Calculated properties

At the HSE06 level, interstitial O near the interface of amorphous La2O3 on amorphous SiO2 (1.8 Å into the amorphous La2O3 from interface 1, bonded to 4 La at charge +2, bonded to 4 La at charge -2) (remark: one site in one model; a metastable level; includes a wider rearrangement of the stack; the defect moves or rebonds away from this site; not converged with the cell's size; this method missed its lab check; includes rebonding) shows a vertical transition level relative to the a-La2O3 valence band maximum, q = -1 → -2 of 2.95 eV, a Franck-Condon shift in the final state of the -1 → -2 charge transition of 1.83 eV and a mass-weighted structural difference between the equilibrium geometries in charge states -1 and -2 of 5.6 amu^½ Å.